Simulation summary

When a surface Co atom (bonded to 9 Co, and to B of the adsorbate; level with the adsorbate-free surface's top heavy atom) beside the adsorbed product of the step B2H6 → H* + B2H5* (B2H6 dissociates at its B-H bond) on pristine cobalt (0001) substrate (at a coverage of 1.19/nm²) is calculated with RPBE ΔSCF on r2SCAN+rVV10 geometries (remark: its lab check passed, but had no case like this; its calibration, in a metal, may not carry over; the product may have lower forms; about the mean of a spin-split line), the Co 2p3/2 BE (vs. E_F, one-point calibration to experiment) is 778.20 eV.